| crystal | case | theory | remark | result |
|---|---|---|---|---|
| H-terminated Si(100)-(2×1) (one H per dimer atom) after addition of 2.5 HCl per nm² | recoil ejection of Cl from the surface, momentum imparted along the outward normal to the topmost atom, Cl, held to the surface by 1 Cl-Si bond, 1.18 nm² surface cell at 0 K | r2SCAN molecular dynamics | this method missed its lab check on differences between elements' cohesive energies | threshold recoil energy (at which the Cl leaves as Cl2(SiH)) 4.67 eV |
| α-cristobalite SiO2(101) with 4.9 Cl per nm² | recoil ejection of O from the surface, kick along the outward normal to the O atom, which has 2 O-Si bonds to the surface and lies 1.87 Å below the highest atom, 1.63 nm² cell at 0 K | r2SCAN molecular dynamics | not checked against measurements | min. recoil energy required for ejection 11.0 eV; threshold recoil energy divided by the unrelaxed removal energy 1.17 |
| (100)-oriented Si$_{0.5}$Ge$_{0.5}$ (2×1 reconstruction, starting termination of one H per dimer atom, subsequent HF uptake of 0.8 nm⁻²) | recoil ejection of H from the surface, momentum imparted along the outward normal to the topmost atom, H, held to the surface by 1 H-Ge bond, 1.22 nm² surface cell at 0 K | r2SCAN molecular dynamics | not checked against measurements | min. recoil energy required for ejection 3.24 eV; threshold recoil energy divided by the unrelaxed removal energy 1.02 |